We ran HSEsol on HgBiSb in P3m1 and found that its volume is 29.5 Å³/atom.